Simulation summary

Task: estimate the ωB97X-D3(BJ) result for the gas-phase oxidative addition Rh(EtCp) + HF → RhH(EtCp)F.
Answer: F-H distance (broken bond, in the product) 2.42 Å, F-H Mayer bond order (broken bond, in the product) 0.00, Rh-F distance (new bond in the product) 1.93 Å, Rh-F Mayer bond order (new bond in the product) 0.62, Rh-H distance (new bond in the product) 1.56 Å and Rh-H Mayer bond order (new bond in the product) 0.92